According to DD-r2SCAN, Mg on Hf's site in monoclinic HfO2 (P21/c) (net spin 1 μB at charge +1 and 0 μB at charge 0) (remark: the same atoms are lower as another defect) has a generalized coordinate change ΔQ, charge states +1/0 of 2.91 amu^½ Å and a largest atomic displacement between the +1 and 0 charge states of 0.20 Å.